compound  case  theory  remark  result
aqueous Hf-O scission with H$_{2}$O$_{2}$ as the etching species (no O-O cleavage, Hf(OH)$_{2}$F-OHf(OH)$_{3}$ cluster for HfO$_{2}$)  3 extra explicit H2O, [etchant] = 1 M, incoming ligand coordinates to the metal first  LC-ωPBE-D3(BJ)/SMD//B3LYP-D4  this method missed its lab check; includes the metal's uptake of water; the metal may hold too few waters; forms with a further bridge, which can be much lower, were left out  Gibbs energy of the third intermediate relative to the separated reactants (with the bond whole and a new group other than water on the metal, 25 °C) -125.5 kJ/mol; Gibbs energy of the fourth transition state relative to the separated reactants (Hf-O breaks, 25 °C) -62.3 kJ/mol; Gibbs energy of the product complex relative to the separated reactants (25 °C) -87.9 kJ/mol
breaking of the Si-O bond in a cluster model of SiO$_{2}$, SiF$_{3}$-OSi(OH)$_{3}$, on reaction with HF in the aqueous phase  6 additional explicit water molecules, 1 M etchant, associative mechanism  r2SCAN-D4/SMD//B3LYP-D4  this method missed its lab check  Gibbs energy of the third intermediate relative to the separated reactants (adduct, 25 °C) -20.0 kJ/mol; Gibbs energy of the fourth transition state relative to the separated reactants (Si-O breaks and H transfer, 25 °C) 4.7 kJ/mol; Gibbs energy of the product complex relative to the separated reactants (25 °C) -7.7 kJ/mol
the aqueous cleavage of the Si-O bond of Si(OSiH3)3-OH (a cluster model of SiO2) by water (helped by NH3)  3 further explicit waters, etchant at 1 mol/L, associative path  r2SCAN-D4/SMD//B3LYP-D4  this method missed its lab check; a structure keeps a stray imaginary mode  Gibbs energy of the third intermediate relative to the separated reactants (adduct, 25 °C) 43.8 kJ/mol
the aqueous cleavage of the Si-N bond of SiF2-NH in the ring SiF2NH(SiH2NH)3 (a cluster model of silicon nitride) by water (helped by H3PO4)  3 further explicit waters, etchant at 1 mol/L, associative path  r2SCAN-D4/SMD//B3LYP-D4  this method missed its lab check  Gibbs energy of the third intermediate relative to the separated reactants (adduct, 25 °C) 9.3 kJ/mol; Gibbs energy of the fourth transition state relative to the separated reactants (H transfer, 25 °C) 18.8 kJ/mol; Gibbs energy of the fourth intermediate relative to the separated reactants (adduct, 25 °C) -20.3 kJ/mol; Gibbs energy of the fifth intermediate relative to the separated reactants (adduct, 25 °C) -36.3 kJ/mol; Gibbs energy of the sixth intermediate relative to the separated reactants (adduct, 25 °C) 11.8 kJ/mol; Gibbs energy of the seventh transition state relative to the separated reactants (Si-O breaks, 25 °C) 39.7 kJ/mol